## M-Nb<sub>2</sub>O<sub>5</sub>
DFT-r2SCAN results
occupation n_4d per Nb atom: 2.5
centre of gravity of the occupied Nb 4d states with respect to the top of the valence band: -3.86 eV
occupation n_2p per O atom: 4.8
centre of gravity of the occupied O 2p states with respect to the top of the valence band: -2.67 eV

## K4AmP2S8 (Ibam)
r2SCAN+rVV10 results
occupation n_3p per S atom: 4.7
centre of gravity of the occupied S 3p states with respect to the top of the valence band: -4.18 eV